Computed values

Calculations on BaFePtO6 [P-31c] (spins ferromagnetic) with PBEsol yield a mean density of states in a window of roughly ±0.4 eV centred on E$_{F}$ of 0.502 states/eV per atom, a spin polarization ratio near the Fermi energy of 23.22 % and a maximum local spin moment of 1.902 μ_B. With PBEsol, we obtain for GaNaTe2 [P-4m2] (constrained to the AgGaTe2 lattice) a computed E$_{gap}$ of 0.45 eV. Calculations on AuAgCl$_{6}$ [P312, #149] (+2.25% biaxial strain parallel to (0001)) with PBEsol yield a strain energy of 2.714 meV per atom and a mean in-plane stress σ$_{∥}$ (positive = tensile) of 0.932 GPa. Calculations on ScRhH$_{6}$ [R$\bar{3}$m, #166] with PET-OMat-S (machine-learned potential) yield a lowest q = 0 optical phonon frequency ν$_{opt}$ (minus sign if imaginary) of -100.1 1/cm. Calculations on Y$_{6}$Te$_{2}$S [C2/m, #12] with r2SCAN (remark: doubtful: the cell's symmetry or starting geometry may have kept it from a lower structure) yield a crystal density of 4.981 g/cm^3, an average nearest-neighbor distance of 2.912 Å, a lattice parameter along the a axis of 15.08 Å, a lattice parameter b of 3.956 Å, a unit-cell parameter c of 9.545 Å and a lattice parameter β (conventional cell) of 106.0 degrees. Calculations on Re$_{5}$Si [Cmmm, #65] with SevenNet-l3i5 (machine-learned potential) yield a volume of 14.7 Å^3/atom. With r2SCAN, we obtain for Zr$_{4}$RuAlC$_{2}$ [P$\bar{6}$m2, #187] (at 12 GPa) a volume of 15.4 Å^3/atom. Calculations on Hf$_{3}$Mn$_{2}$Pd [P4/mmm, #123] with r2SCAN+rVV10 yield a computed E$_{gap}$ of 0.00 eV. Calculations on ZnS [P3m1, #156] with G0W0+BSE yield a n at 589 nm including e–h interaction of 2.544. In experiments on ZnS (phase not stated), the refractive index is 2.36 (Ag-activated scintillator). With LDA, we obtain for CrB$_{3}$ [R$\bar{3}$m, #166] (with the lattice vectors of MoB$_{3}$) (remark: doubtful: the average over energy may be far from the value at the Fermi level itself, and can even change the other way) a mean density of states in a window of roughly ±0.2 eV centred on E$_{F}$ of 0.392 states/eV per atom. Calculations on Al$_{5}$N$_{3}$As$_{2}$ [C2, #5] with r2SCAN yield a S-wave velocity of the polycrystalline material of 4.506 km s⁻¹ and a θ$_{D}$^el of 614.6 K. With PBEsol, we obtain for BaCa$_{2}$Zn$_{2}$MgCd [R3m, #160] a K$_{0}$ of 25 GPa. Calculations on Mg$_{3}$MnO$_{4}$ [Pmmm, #47] (-0.8% biaxial strain parallel to (010)) with PET-OMat-S (machine-learned potential) yield a strain energy of 1.090 meV per atom and a mean in-plane stress σ$_{∥}$ (positive = tensile) of -2.223 GPa. With vdW-DF3-opt2, we obtain for SiSb$_{4}$S$_{7}$ [P$\bar{3}$m1, #164] a volume of 23.1 Å^3/atom. With SG4, we obtain for TiAu4 [Pnma] (+1.5% biaxial strain in the (001) plane) a computed E$_{gap}$ of 0.00 eV. Calculations on FeCoPd$_{6}$ [P4/mmm, #123] (-0.75% biaxial strain parallel to (001)) with MS-B86bl yield a mean density of states in a window of roughly ±0.2 eV centred on E$_{F}$ of 0.776 states/eV per atom, a spin polarization ratio near the Fermi energy of -33.45 % and a maximum local spin moment of 3.386 μ_B.